At the RPBE ΔSCF on r2SCAN+rVV10 geometries level, a surface Ni atom (bonded to 6 Al and 4 Ni, and to Si of the adsorbate; 0.1 Å below the adsorbate-free surface's top heavy atom) beside reacted SiMe2Cl2 (split into C2H6ClSi (on Al and Ni) and Cl (on Al and Ni)) on bare NiAl(110) (coverage 1.08 per nm²) (remark: its lab check passed, but had no case like this; other products may be lower) shows a Ni 2p3/2 BE (vs. E_F, one-point calibration to experiment) of 853.36 eV and a XPS chemical shift of Ni 2p3/2 from the substrate component of 0.49 eV.
According to RPBE ΔSCF on r2SCAN+rVV10 geometries, a surface Ni atom (bonded to 4 Si, and to Cl and W of the adsorbate; 0.4 Å above the adsorbate-free surface's top heavy atom) beside reacted WCl6 (split into Cl4W (on Ni and Si) and 2 × Cl (on Si)) on clean NiSi(010) surface (indexed in Pnma with b as the shortest axis) (coverage 0.89 per nm²) (remark: its lab check passed, but had no case like this; the thin slab distorts; the surface is metastable, as it has a lower form; its calibration, in a metal, may not carry over; other products may be lower) has a Ni 2p3/2 BE (vs. E_F, one-point calibration to experiment) of 852.98 eV.